Calculated properties

* Be₄O₇W (F4̄3m): r²SCAN shifted to the HSE06 gap refractive index n (λ → ∞) 2.00, high-frequency dielectric constant 4.00, real part of the complex refractive index at 589 nm 2.07, reciprocal dispersive power 20, direct absorption onset at α = 1 μm⁻¹ 4.16 eV, calculated absorption threshold measured from the band-gap energy 0.10 eV
* AlGaSe₄Zn (I4̄): r²SCAN shifted to the HSE06 gap refractive index n (λ → ∞) 2.47, high-frequency dielectric constant 6.11, real part of the complex refractive index at 589 nm 2.63, static electronic birefringence 0.000, birefringence at a wavelength of 589 nm 0.003, reciprocal dispersive power 12
* Br₈Hg₃K₂ (C2/m): r²SCAN+rVV10 shifted to the HSE06 gap refractive index n (λ → ∞) 1.89, high-frequency dielectric constant 3.57, real part of the complex refractive index at 589 nm 1.96, static electronic birefringence 0.235, birefringence at a wavelength of 589 nm 0.266, reciprocal dispersive power 17
* Li8N2Po (I41md): r²SCAN shifted to the HSE06 gap + spin-orbit coupling refractive index n (λ → ∞) 2.42, high-frequency dielectric constant 5.86, real part of the complex refractive index at 589 nm 2.64, static electronic birefringence 0.010, birefringence at a wavelength of 589 nm 0.021, direct absorption onset at α = 1 μm⁻¹ 2.59 eV